Simulation summary

formula & symmetry & case & method & remark & result & observed \\
\hline
CdO & I4/mcm & (101) surface, 8.0 Å film & DFT-HSE06 & - & electron affinity 4.17 eV & - \\
Ba2Pd6BSb & C2/m & neutral B-on-Pd antisite, 30-atom cell & DFT-r2SCAN & - & largest shift of a host atom 0.691 Å & - \\
Cd3HgZnS5 & P1, No. 1 & substitutional Cu on the Cd site (CuCd) (site 1 of 3), substituted fraction x = 1/9 & rev-vdW-DF2 & - & theoretical widest gap near the Fermi level 0.533 eV; theoretical gap between filled and empty levels 0.000 eV & - \\
MnPd10 & C2/m & (001) surface, 17.7 Å film & PET-OMat-S (machine-learned potential) & - & surface energy 1.60 J/m² & - \\
Pb2Sn3HgTe6 & P-1, No. 2 & - & TM & - & density of states within about 0.4 eV of the Fermi level 0.321 states/eV per atom & - \\
MgLu2Ni9 & R3m & - & DFT-PBEsol & - & longitudinal speed of sound in a polycrystal 5.160 km/s; transverse speed of sound in a polycrystal 2.735 km/s; elastic Debye temperature 386.7 K & - \\
BiSbTe3 & P2_1/m, No. 11 & - & HSE06@PBE & - & theoretical smallest direct gap 0.608 eV & - \\
AgMnSe2 & P-3m1 & (10-10) surface, 6.5 Å film & DFT-PBEsol & - & work function 5.16 eV & - \\
AuIn8 & I4/mmm, No. 139 & (1 0 0) face, 4.9 Å slab & DFT-PBEsol & doubtful & density of states within about 0.2 eV of the Fermi level 0.737 states/eV per atom & - \\
Ca3Cu2O5 & Immm & - & DFT-r2SCAN & - & volume 12.1 Å³ per atom & - \\
Rb2TeO2F4 & I4/m, No. 87 & substitutional Ba on the Rb site (BaRb), substituted fraction x = 1/8 & GAM & - & substitution energy -1.41 eV & - \\
CsNiC2N2Br & I4/mmm, No. 139 & - & PBEsol+SOC & - & largest spin moment on one atom 1.434 μB; largest orbital moment on one atom, in size 0.108 μB & - \\
Gd3YO6 & R-3, No. 148 & substitutional Ti on the Y site (TiY) (site 2 of 2), substituted fraction x = 1/4 & PBEsol+SOC & doubtful & net spin moment of the cell 82.45 μB; largest spin moment on one atom 6.716 μB; largest orbital moment on one atom, in size 0.045 μB & - \\
Hf2NiGe2 & C2/m, No. 12 & (0 1 0) face, 7.8 Å slab & DFT-r2SCAN & - & mean distance to the nearest neighbour 2.494 Å; distance between the film's outermost nuclei 6.404 Å; shortest distance between two atoms 2.268 Å & - \\
K2H2VOF5 & C2/c, No. 15 & neutral vanadium vacancy defect (Va_V), cell size N_atoms = 44 & DFT-HSE06 & - & mean outward shift of the defect site's first shell of neighbours 0.692 Å; largest shift of a host atom 1.436 Å & - \\
Cu2HgSnSeS3 & Cm, No. 8 & - & MACE-MPA-0 (machine-learned potential) & - & energy of formation -0.30 eV per atom & - \\
Sr2FeAlO6 & P4/mmm & neutral Al vacancy, 40-atom cell & DFT-PBEsol & doubtful & net spin moment of the cell 10.39 μB & - \\
BaAu2 & I41/amd & (110) surface, 6.3 Å film & DFT-PBEsol & - & density of states within about 0.2 eV of the Fermi level 0.181 states/eV per atom & - \\
TiCuAl6 & P4/mmm, No. 123 & substitutional W on the Ti site (WTi), substituted fraction x = 1/4 & AM05 & doubtful: it includes the strain energy of another functional's geometry & substitution energy 1.38 eV & - \\
La2AuCu4Sn3 & C222, No. 21 & substitutional Fe on the Cu site (FeCu) (site 1 of 3), substituted fraction x = 1/12 & DFT-r2SCAN & - & density of states within about 0.4 eV of the Fermi level 0.463 states/eV per atom; spin polarisation near the Fermi level -8.13 %; net spin moment of the cell 2.67 μB; largest spin moment on one atom 2.795 μB & - \\
Rb2MgClBr3 & Immm, No. 71 & (1 0 0) face, 5.0 Å slab & HSE12+SOC & - & theoretical smallest direct gap 5.430 eV & - \\
chalcopyrite AgInSe2 & I-42d & P substituting for In, 1 in 10 & DFT-HSE06 & - & theoretical widest gap near the Fermi level 0.976 eV; theoretical gap between filled and empty levels 0.976 eV & undoped AgInSe2 (chalcopyrite, I-42d): band gap = 1.24 eV (300 K) \\
Co2NiAl3 & P3m1, No. 156 & - & EAM (force field) & - & volume 12.3 Å³ per atom & - \\
Mg2Pt6B & P4/mmm & - & DFT-HSE06 & - & density of states within about 0.4 eV of the Fermi level 0.400 states/eV per atom & - \\